1. free-standing 2H-WSe2 monolayer with Pt at the W site: rev-vdW-DF2 favored charge state with the Fermi energy at the gap centre 0.00 e
2. P_B defect in a freestanding h-BN monolayer: rev-vdW-DF2 favored charge state with the Fermi energy at the gap centre 0.00 e